DFT results

At the vdW-DF2 level, the (100) surface of Al8 Nb3 [C2/m] (13.8 Å thick film) (remark: doubtful: it includes the strain energy of another functional's geometry) shows a surface energy σ of 1.59 J m⁻².
At the r²SCAN level, the (10-10) surface of C3 Nb1 Ti2 [P-3m1] (13.3 Å thick film) shows a surface energy σ of 3.79 J m⁻².
According to HSE06, Mo2 Nb1 V1 [Fm-3m] has a DOS within ~0.4 eV of E_F of 0.605 states/eV per atom.
At the PBEsol level, LuFe4Ge2 [P42/mnm] shows a cell volume per atom of 13.3 Å3/atom.
At the r²SCAN level, Bi2 Hg1 Sn1 [R-3m] shows a DOS within ~0.2 eV of E_F of 0.545 states/eV per atom and a mean magnitude of the group velocity on the Fermi surface of 10.37 10⁵ m/s.
According to PBEsol, the (010) surface of Ge1 Si1 [Cm] (film thickness: 3.9 Å, termination: H) has an excess energy per unit surface area vs. the bulk and free H2 molecules of 0.252 J m⁻².
At the PBEsol level, the (110) surface of Co2 Fe1 Ni2 Pt3 [P4mm] (9.4 Å thick film) shows a surface energy σ of 2.48 J m⁻².
At the HISS level, the (101) surface of Cr8 Rh1 [I4/mmm] (8.1 Å thick film) shows a work function of 3.73 eV.